According to r2SCAN, harmonic, HfNi3 (Pm-3m) (element: Ni) has a one-dimensional root-mean-square displacement of nickel at 298 K from r2SCAN of 0.068 Å.

According to Meep, on r2SCAN with the gap of HSE06, Li2HfMoO6 (R3) (gap: HSE06, wavelength: 248, period: 100, width: 30, height: 150) has an ER of the wire-grid polarizer (WGP) at 248 nm of 45.3 dB and an optical transmission through the wire-grid polarizer (WGP) at 248 nm of 38 %.

At the DFT-r2SCAN level, orthorhombic Nb4ZnGa9 (Cmmm, No. 65) (spin-orbit: if heavy) shows an α²F-weighted log-average phonon energy from r2SCAN, including any correction for SOC of 16.0 meV, a clean-limit λL (r2SCAN, SOC-corrected where applicable) of 90 nm, a coherence length ξ of the defect-free superconductor from r2SCAN, with any correction for spin-orbit interaction of 121 nm, a r2SCAN pairing gap variation over the Fermi surface, with spin-orbit correction if any of 63 % and a r2SCAN λ⟨ω²⟩ with spin-orbit correction where applied of 209 meV².

At the r2SCAN+U, quasi-harmonic to first order level, monoclinic La2Ti2O7 shows an orientation-averaged CLTE at 300 K calculated with r²SCAN+U of 8.4 ppm/K, an average linear CTE (300–1000 K, r2SCAN+U) of 9.5 ppm/K, an average Grüneisen parameter at 300 K (r2SCAN+U) of 1.37 and an isochoric thermal pressure coefficient γV at 300 K from r2SCAN with a Hubbard U correction of 3.48 MPa/K.

According to DFT-HSE06, orthorhombic Na5SrNbP4 (Cmc2_1, No. 36) has a ΔEf of -0.7 eV atom⁻¹.

At the r2SCAN+U level, RbCrV3O8 (Cm) (temperature: 300) shows a relative weight of four-phonon processes in the scattering of heat-conducting phonons at 300 K (r2SCAN+U Boltzmann transport) of 7.3 % and a thermal-conductivity-weighted median phonon mean free path Λ50 at 300 K (Boltzmann transport, r2SCAN with Hubbard U) of 26.0 nm.

According to r2SCAN+rVV10, monoclinic Cs2BaPbF6 (P2_1/c, No. 14) has a shear modulus of 10.9 GPa and an elastic modulus of 30.1 GPa.

According to r2SCAN's bands fitted to HSE06's (with spin-orbit coupling), rhombohedral MgSb2Te4 (R-3m, No. 166) (temperature: 300, bands: hse06, carriers: electrons, doping: 19) has an E_CBM − E_VBM of the bands used (HSE06+SOC) of 0.65 eV.

According to r2SCAN+rVV10, triclinic Tl2PdAs4Se8(001) surface (P-1, No. 2) has an E_surf of 0.2 J/m^2.

At the DFT-r2SCAN level, rhombohedral Hf2ZrN2 (R3m, No. 160) shows a bulk modulus B of 213 GPa.

At the DFT-r2SCAN level, tetragonal Pt2AgCd(111) surface (I4/mmm, No. 139) shows a work function φ of 4.6 eV.

At the r2SCAN+U level, orthorhombic CaGeN2 (P2_12_12_1, No. 19) shows a mass density of 4.48 g cm⁻³ and a decomposition energy (negative if stable) of 6 meV atom⁻¹.

At the DFT-r2SCAN level, ScNb4C4N (P3m1) shows an average volume per atom of 11 Å^3/atom.

At the DFT-HSE06 level, monoclinic Sn2Ta2O9 (P2/m, No. 10) (temperature: 300, grain: 20) shows a lattice thermal conductivity along the most conductive direction at 300 K from the Boltzmann transport equation with HSE06 of 14.79 W/m-K, an average lattice thermal conductivity without isotope scattering at 300 K from the Boltzmann transport equation using HSE06 of 10.89 W/m-K, a fractional four-phonon scattering rate Γ4/Γ_tot of heat-carrying phonons at 300 K from the HSE06 Boltzmann transport equation (BTE) of 9.0 %, a MFP below which phonons contribute 50% of κ_lat at 300 K (HSE06, BTE) of 23.5 nm, a lattice thermal conductivity along the a axis at 300 K from the Boltzmann transport equation with HSE06 of 14.78 W/m-K and a bb component of the lattice thermal conductivity tensor at 300 K (BTE with HSE06 force constants) of 12.64 W/m-K.

According to r2SCAN+rVV10, MgAl2SiP4 (I-4) has a bulk modulus B of 87 GPa.

According to DFT-r2SCAN, Cs4CdGa12Sb6P4 (Cm) has a mass density of 5.59 g cm⁻³, a decomposition energy (negative if stable) of 54 meV atom⁻¹ and an atomisation energy per atom of 2.84 eV atom⁻¹.